Simulation summary

Mn4(P4O13)(PO4)(P2O7) (P-1) was studied in r²SCAN+U shifted to the HSE06 gap, where its calculated onset above band gap equals 0.06 eV, its onset of direct absorption at 10 per μm equals 3.07 eV, its direct absorption at 589 nm equals 0.00 per μm and its efficiency of an ideal solar cell 0.5 μm thick by direct absorption equals 16.5 %. RbFeS2 (Immm) was studied in r²SCAN+rVV10 shifted to the HSE06 gap, where its calculated onset above band gap equals 0.18 eV, its onset of direct absorption at 10 per μm equals 2.84 eV, its direct absorption at 589 nm equals 0.00 per μm and its efficiency of an ideal solar cell 0.5 μm thick by direct absorption equals 9.8 %. Within r²SCAN+rVV10 shifted to the HSE06 gap, SiP2Se6 (R3) is found to have a calculated onset above band gap of 0.22 eV, an onset of direct absorption at 10 per μm of 2.36 eV, a direct absorption at 589 nm of 2.0 per μm and an efficiency of an ideal solar cell 0.5 μm thick by direct absorption of 20.7 %. Within r²SCAN shifted to the HSE06 gap, LiAcBiH (P3m1) is found to have a calculated onset above band gap of 0.51 eV, an onset of direct absorption at 10 per μm of 2.55 eV, a direct absorption at 589 nm of 0.20 per μm and an efficiency of an ideal solar cell 0.5 μm thick by direct absorption of 14.2 %.